DFT results

Task: estimate the LAK on r2SCAN geometries result for an In atom (neighbours O at 2.10, 2.11 and 2.11 Å; nearest metal Zn at 2.74 Å; 2.06 Å from the defect) with the most spin in its sphere at an O vacancy holding one H (charge 0; as H on metal; the missing O was bonded to 2 In, 1 Ga and 1 Zn; nearest metals Zn at 1.6 Å, In at 2.1 Å, In at 2.7 Å, Ga at 3.2 Å and Zn at 3.5 Å) in low-density a-InGaZnO₄ model with ρ = 5.53 g·cm⁻³ (remark: not checked against measurements; a learned potential made the glass; the isotropic part lacks core polarization; this form is never the stable one in HSE06).
Answer: isotropic hyperfine parameter a for In-115 5342 MHz, ¹¹⁵In hyperfine coupling tensor principal component (smallest in magnitude) 5234 MHz, ¹¹⁵In A-tensor principal value (middle by absolute value) 5237 MHz and largest-magnitude eigenvalue of the In-115 hyperfine matrix 5553 MHz